Crystal & Space group & Functional & Result & measured \\
\hline
Mg₂TeO₅ & Cmcm & HSE06 hybrid DFT & calculated lowest direct bandgap 4.17 eV; calculated fundamental gap including spin–orbit effects 4.17 eV & - \\
AlI₃Cl₄ & Pmn2₁ & HSE06 hybrid DFT & calculated lowest direct bandgap 2.20 eV; calculated fundamental gap including spin–orbit effects 2.04 eV & - \\
ordered Mg₀.₇₅Zn₀.₂₅Se & Pmn2₁ & r²SCAN+rVV10 & calculated lowest direct bandgap 2.97 eV & - \\
Li₂Ga₇ & R3m & HSE06 hybrid DFT & calculated lowest direct bandgap 0.87 eV & - \\
BaZnO₂ & P3₁21 & HSE06 hybrid DFT & calculated lowest direct bandgap 3.96 eV & - \\
Ca2CoTaO6 & P21/m & r²SCAN+U & calculated lowest direct bandgap 1.90 eV & - \\
Mg₃TeSe₂ & Cmc2₁ & HSE06 hybrid DFT & calculated lowest direct bandgap 3.44 eV & - \\
LiNbO3-type ZnSnO3 & R3c & r²SCANh & calculated lowest direct bandgap 3.00 eV; calculated fundamental gap including spin–orbit effects 2.99 eV; ρ 6.93 g cm⁻³; formation energy ΔEcp relative to the most competing phases 32 meV atom⁻¹ & band gap 3.4 eV \\